First-principles data

Task: estimate the r2SCAN meta-GGA result for IrRuNiNb (Pmmm).
Answer: DOS at EF with SOC 0.56 per eV per atom and cohesive energy with SOC 6.25 eV/atom

Q: What does r2SCAN meta-GGA give for RhNiLaSi2 (I-4m2)?
A: The occupation n_4d per Rh atom is 8.4, the mean energy of the filled rhodium 4d states measured from the Fermi level is -3.29 eV, the occupation n_3p per Si atom is 2.9 and the mean energy of the filled silicon 3p states measured from the Fermi level is -3.47 eV.

Task: estimate the r2SCAN meta-GGA result for C12H16O4 (P-1).
Answer: r2SCAN band gap without spin-orbit coupling 4.09 eV

Q: What does r2SCAN meta-GGA give for Ag3OF (C2/m)?
A: The elastic stiffness C11 is 90.2 GPa, the elastic stiffness C12 is 68.1 GPa, the elastic stiffness C13 is 72.7 GPa, the elastic stiffness C22 is 109 GPa, the elastic stiffness C23 is 71.0 GPa and the elastic stiffness C33 is 81.9 GPa.

Q: What does r2SCAN meta-GGA give for Ru3V5 (Cmmm)?
A: The average Bader charge of V is 0.81 e and the average Bader charge of Ru is -1.36 e.

Q: What does r2SCAN meta-GGA give for CoZr2P (Amm2)?
A: The ρ × λ (worst axis) is 32.9 ×10⁻¹⁶ Ω m².

Q: What does r2SCAN meta-GGA give for Gd2S3 (Pnma)?
A: The formation energy is -2.4 eV/atom.

Q: What does r2SCAN meta-GGA give for Pb4InAc2Li3 (P-4m2)?
A: The average Bader volume of Li is 3.8 Å^3, the average Bader volume of Ac is 30.3 Å^3, the average Bader volume of In is 30.0 Å^3 and the average Bader volume of Pb is 41.7 Å^3.

Task: estimate the r2SCAN meta-GGA result for La2RhIrGe2 (Pmc21).
Answer: elastic stiffness C44 28.1 GPa, elastic stiffness C55 41.6 GPa and elastic stiffness C66 46.3 GPa

Task: estimate the r2SCAN meta-GGA result for CuMgSi2As4 (I-4) (remark: metallic, and in good metals electrons carry most of the heat).
Answer: bulk-to-shear modulus ratio 3.23, speed of longitudinal sound waves 4.90 km/s, transverse elastic wave velocity vt 2.30 km/s, Debye velocity 2.58 km/s, Debye characteristic temperature 275 K and κph,min 0.67 W/m·K

Q: What does r2SCAN meta-GGA give for BaAg4Ga2 (Cmmm)?
A: The bulk elastic modulus is 61 GPa.

Task: estimate the r2SCAN meta-GGA result for Pt6BaSi4 (P1).
Answer: average Bader volume of Ba 23.5 Å^3, average Bader volume of Pt 23.2 Å^3 and average Bader volume of Si 10.5 Å^3

Task: estimate the r2SCAN+U result for NiBa2F6 (I4/mmm).
Answer: elastic stiffness C11 140 GPa, elastic stiffness C12 34.9 GPa, elastic stiffness C13 47.9 GPa, elastic stiffness C33 88.9 GPa, elastic stiffness C44 34.7 GPa and elastic stiffness C66 28.1 GPa

Q: What does HSE06 hybrid DFT give for LaTe2O5Br (I4/mmm)?
A: The computed electronic band gap is 3.5 eV.

Q: What does r2SCAN+rVV10 shifted to the HSE06 gap give for CsCuBr3 (C2221)?
A: The refractive index extrapolated to infinite wavelength is 2.38, the high-frequency dielectric constant ε∞ is 5.65, the refractive index at a wavelength of 589 nm is 3.29, the long-wavelength birefringence is 0.409, the birefringence (λ = 589 nm) is 0.377 and the photon energy hν at the 1 per micron onset of direct absorption is 1.83 eV.

Task: estimate the r2SCAN+rVV10 shifted to the HSE06 gap result for Sn5O6 (P21/c).
Answer: computed absorption onset energy minus bandgap 0.25 eV, photon energy hν at the 10 per micron onset of direct absorption 3.07 eV, direct absorption coefficient at 589 nm 0.00 per μm and ideal solar cell efficiency for a 0.5 μm thick absorber with direct absorption only 13.0 %